Simulation summary

When a surface O atom (bonded to 2 Hf, and to O of the adsorbate; 0.3 Å below the adsorbate-free surface's top heavy atom) beside adsorbed atomic O on clean m-HfO2(001) (coverage = 0.95/nm2) is calculated with HSE06 ΔSCF on r2SCAN+rVV10 geometries (remark: its lab check passed, but had no case like this; the surface is metastable, as it has a lower form; less sure, as electrons probably drifted into a level that the hole pulls down), the O 1s core ionization energy (relative to the vacuum level of the surface with no adsorbate, calibrated using one experimental peak) is 537.92 eV and the O 1s CLS relative to the substrate component is 1.88 eV. When thermal ALD of CoSi2 on Co/Si-terminated CoSi2(110) from Co(CO)3(NO), then Si3H8 (doses: 10 Pa for 2 s then 100 Pa for 10 s, with 5 s purges) is calculated with a mean-field microkinetic model on rev-vdW-DF2 (worse than guessing on published processes) (remark: this model missed its lab check; the model has no sink for the precursor's carbon, so any that stays limits growth; saturation is unsure, as dense layers rebuild the surface; no growth of CoSi2, with solid Si3N4 favoured; that may be false, as this functional puts deposition too far uphill; not yet steady), the net growth per cycle (GPC) of Co at 100 °C is 0.0051 atoms/nm², the net growth per cycle (GPC) of Si at 100 °C is 0.010 atoms/nm², the net growth per cycle (GPC) of Co at 400 °C is 0.013 atoms/nm² and the net growth per cycle (GPC) of Si at 400 °C is 0.027 atoms/nm². We ran rev-vdW-DF2 on the reaction cyclo[C(CH2O)CHCHCHCH]* + O* → cyclo[C(CHO)CHCHCHCH]* + OH* on Ir(100) (remark: not checked against measurements) and found that its ΔE of reaction with adsorbates at infinite separation is -0.07 eV. When Si2N2O (space group Cmc21) (sinoite structure, axes c < b < a, in shear on (001) along [010], other stresses relaxed) is calculated with r2SCAN, the energy increase ΔE relative to the unsheared crystal at 21% shear strain is 216.6 meV per atom, the energy increase ΔE relative to the unsheared crystal at 22.8% shear strain is 248.9 meV per atom, the energy increase ΔE relative to the unsheared crystal at 23.2% shear strain is 257.2 meV per atom, the energy increase ΔE relative to the unsheared crystal at 23.6% shear strain is 265.1 meV per atom, the energy increase ΔE relative to the unsheared crystal at 24.1% shear strain is 273.0 meV per atom and the energy increase ΔE relative to the unsheared crystal at 24.5% shear strain is 268.7 meV per atom. We ran HSE06 on a Ga atom (bonded to 4 O at 1.79 to 1.92 Å; 2.3 Å from the defect's centre; 2.0 Å into the amorphous InGa3Zn2O8 from the interface) at an O vacancy with added 2 F (charge 0; 2.4 Å into the amorphous InGa3Zn2O8 from the interface) in a stack of amorphous HfO2/amorphous InGa3Zn2O8 heterostructure (remark: one small model of the interface) and found that its IAO partial charge on Ga in the ground state is 1.05 e. When oxygen vacancy in amorphous In–W–Zn–O (In:W:Zn = 3:1:2) (avg. over sites) is calculated with r2SCAN (remark: a learned potential made the glass; not checked against measurements; the RPA puts such levels lower in energy; single trapped electrons weren't searched, and may be lower in hybrids; at some sites another trap is over 1 eV lower), the +2/0 thermodynamic charge-state transition level below the conduction band minimum, one site for both charges is 0.22 eV. When an O atom (bonded to 2 Ga and 1 Zn at 1.81 to 1.94 Å) in non-crystalline Ga-Zn oxide of metal composition Ga:Zn = 1:1 (pristine structure from quench run 7) is calculated with HSE06 on r2SCAN geometries (remark: such values missed their lab check; a learned potential made the glass), the ¹⁷O NMR quadrupolar coupling parameter C_Q is 5.43 MHz. When an N atom (in F2HN, which has no bond to the surface; bonded to H and 2 F; donating an H bond to F) of reacted NF3 (split into F2HN (with H from the slab, with no bond to the surface) and F (on Si)) on Si(110), with one H on each top Si atom (coverage 0.80 per nm²) is calculated with HSE06 ΔSCF on r2SCAN+rVV10 geometries (remark: other products may be lower; less sure, as electrons probably drifted into a level that the hole pulls down; a charge-transfer final state, so the main line may lie higher), the N 1s core ionization energy (relative to the vacuum level of the surface with no adsorbate, calibrated using one experimental peak) is 408.70 eV. When a Si vacancy near the interface of pseudomorphic Si0.5Ge0.5 on Si(001) (2.0 Å into the Si from interface 1, at a site bonded to 4 Si) is calculated with HSE06 (remark: one site in one model), the shortest Si–Si internuclear distance across the vacancy with defect charge q = 0 is 2.90 Å. When the aqueous equilibrium [Ru(C2H3O2)2(H2O)4]⁺ + C2H3O2⁻ ⇌ [Ru(C2H3O2)3(H2O)3] + H2O (ligand, in any protonation state: acetate) is calculated with r2SCAN-D4/SMD//B3LYP-D4 with no outer waters (remark: the same calculation in ωB97M-V/SMD missed its lab check; the method's mean absolute error on like measurements is 10.1 log units), the log10 of the stability constant at 25 °C is 12.4. When Ti at the coherent Cu(111)/bilayer h-BN interface (solute coverage 1 atom per 0.66 nm², 1:1 coincidence cell, 0° rotation, BN strained 0.7% and 0.7%) is calculated with r2SCAN+rVV10 (remark: not checked against measurements; an idealized interface, with no sites tried inside the BN), the impurity segregation energy from substitutional solution in bulk copper, energetically most favourable site (negative if bound) is -0.04 eV. We ran PBEsol on a 2-atom Nb cluster on bare tetragonal W2N(001), of the β-Mo2N type (lowest flat-lying form) (remark: the surface is metastable, as it has a lower form) and found that its minimum Nb–Nb distance within the cluster is 2.64 Å, its shortest interatomic distance to N in the surface is 2.03 Å, its Bader charge transfer from the cluster to the support (positive when the cluster loses electrons) is 0.77 e, its cluster-projected net spin moment, Hirshfeld scheme is 0.0 Bohr magnetons and its energy to detach the cluster from the support with its shape held frozen (positive if bound) is 10.33 eV.